DFT results

NiCl/NiSi2(111) (Si-terminated) | rev-vdW-DF2 | q_ads (Bader): -0.82 e | ΔΦ upon adsorption (1 adsorbate per 1.15 nm²): 0.15 eV | highest harmonic vibrational frequency of the adsorbate: 262 cm⁻¹